Formula & Space group & Functional & Mean atomic volume [Å³/atom] \\
\hline
Th2Al5Pt & Amm2 & DFT-r2SCAN & 21 \\